When cubic NbGaO₄ (F4̄3m) ([110] axis strained uniaxially by +1.5%) is calculated with HSE06, the calculated band gap is 6.55 eV. We ran r2SCAN on tetragonal PdTi₂Zr (P4/mmm) and found that its resistivity from phonons at 300 K (in the basal plane) is 34.72 μΩ cm, its resistivity from phonons at 300 K (along c) is 63.81 μΩ cm, its electron-phonon coupling constant λ is 0.513 and its electrons' mean free path at 300 K is 3.188 nm. We ran PBEsol on HSE06 bands + SOC on rhombohedral B₂PSb (R3m) (ε_biax = +1.5% in the (112̄0) plane) (remark: doubtful) and found that its hole mobility at 300 K (mean over directions) is 2371 cm²/(V s), its hole mobility at 300 K (in the strained plane, on average) is 1562 cm²/(V s) and its hole mobility at 300 K (normal to the strained plane) is 3988 cm²/(V s). When triclinic TlScLi₂S₂Se₂ (P1) ([010] axis strained uniaxially by -1.5%) is calculated with PET-MAD-S 1.6 (machine-learned potential), the lowest optical phonon at the zone centre (negative if imaginary) is 65.49 cm⁻¹.